DFT results

Ru2VGe (Fm-3m), (211) surface by DFT-r2SCAN -> work function φ 4.28 eV
Mg$_{2}$GeTe$_{4}$(100) slab (Fd$\bar{3}$m) by r²SCAN+rVV10 -> work function φ 5.17 eV